wurtzite aluminium nitride (space group P6<sub>3</sub>mc, hexagonal), substitutional Ti impurity at the Al site complexed with a H interstitial defect, charge +1, spin 1/2, about Cs symmetry, nucleus: Al with 4 N at 1.88 to 1.90 Å, 3.21 Å from the atom with the most spin by DD-PBE0 on HSE06 geometries (remark: this charge is never the stable one; the isotropic part lacks core polarization) -> ²⁷Al isotropic hyperfine coupling constant 16.3 MHz, ²⁷Al dipolar hyperfine coupling b (A<sub>∥</sub> = a<sub>iso</sub> + 2b) 1.30 MHz
corundum (aluminium oxide), substitutional Mo impurity at the Al site, charge -1, spin 1, about C3 symmetry, nucleus: Al with 6 O at 1.80 to 1.99 Å, 3.49 Å from the atom with the most spin, mean of 3 alike by PBEsol on HSE06 geometries (remark: the isotropic part lacks core polarization) -> ²⁷Al isotropic hyperfine coupling constant 11.0 MHz, ²⁷Al dipolar hyperfine coupling b (A<sub>∥</sub> = a<sub>iso</sub> + 2b) 0.77 MHz